TlBO3 (Pnma); HSE06; calculated band gap 1.33 eV
Si: the Si(001) surface with 2 Ge, 1 Si and 2 H added, structure 04d966; PBEsol; energy from the start -1.77 eV
CaO2 (I4/mmm); r2SCAN; energy of formation -2.08 eV/atom; vs experiment: formation enthalpy = -654.82 kJ/mol (298 K)
DyLaSi (Pnma), (112) surface; r2SCAN; surface energy 1.02 J/m2
TiAsTe (Immm); r2SCAN+rVV10; energy of formation -0.79 eV/atom
RhTeBr (P-3m1); vdW-DF-cx; density 7.17 g/cm³; energy above competing phases -12 meV/atom; states at Fermi level 0.17 per eV per atom
ilmenite NaSbO3 (R-3), face: (0 0 1); r2SCAN; mean surface energy of the equilibrium shape 0.67 J/m²; share of the equilibrium shape on its main form of face 46 %; flatness of the equilibrium shape 2.97; elongation of the equilibrium shape 1; sphericity of the equilibrium shape 0.77; formation energy of a 5 nm particle -1.705 eV per atom
Ba8Ge8H3 (Pm); r2SCAN+rVV10; volume 28.2 Å³/atom